First-principles data

YGeH (Cmcm, orthorhombic) by r²SCAN -> resistivity at 300 K 29.0 μΩ cm
Sn₂ScCsO₆ (P3̄1m, trigonal) by r²SCAN+rVV10 -> change of the mean refractive index with pressure 8.65 10⁻³ per GPa, largest stress-optic coefficient 16.2 per TPa, largest acousto-optic figure of merit for longitudinal sound 9.57 10⁻¹⁵ s³/kg, largest Brillouin figure n⁷p²/ρv 136.3 10⁻⁹ m² s/kg